Simulation summary

r2SCAN meta-GGA run on O diffusion along the W Σ13(431)[-111] symmetric tilt GB (bcc) (remark: this method missed its lab check) finished: E_m of interstitial O along [-111] = 0.89 eV, E_m of interstitial O along [2-57] = 1.68 eV
DFT (PBEsol) run on grain-boundary diffusion of O along the Σ11 (332)[1-10] symmetric tilt boundary of fcc Cu (remark: the same calculation in r2SCAN missed its lab check) finished: E_m of interstitial O along [1-10] = 0.29 eV, E_m of interstitial O along [11-3] = 1.28 eV
RPBE run on O diffusion along the coincidence interface of Ru(0001) with Si-terminated 3C-SiC(111), matched at 4:3 surface cells, rotated by 30°, SiC strained by 1.4% and 1.4% (remark: the same calculation in r2SCAN missed its lab check; an idealized interface) finished: E_m of interstitial O along [2-1-10] = 1.49 eV, E_m of interstitial O along [01-10] = 1.49 eV
r2SCAN meta-GGA run on O diffusion along the (21-31) twin boundary in hcp Ru (remark: this method missed its lab check) finished: E_m of interstitial O along [-12-1-3] = 0.60 eV, migration barrier of the interstitial O (in the plane, perpendicular to [-12-1-3]) = 1.71 eV